First-principles data

* clean a-InGaZnO4 slab, O atom (bonded to Mo, and to Ga of the surface) of intact adsorbed MoO2Cl2, coverage 0.86 × 10¹⁴ cm⁻²: r²SCAN ΔSCF on r²SCAN+rVV10 geometries (remark: not checked against measurements; one small patch, and a learned potential made the glass; partly dissociated, with a bond stretched by over 18%; at best metastable, as a reacted form is lower; less sure, as electrons probably drifted into a level that the hole pulls down) chemical shift ΔEb of the oxygen 1s binding energy relative to oxygen bonded to molybdenum in MoO2Cl2 vapour -1.21 eV, screening term in ΔEB(O 1s) relative to Mo-bound O in MoO2Cl2(g) -1.51 eV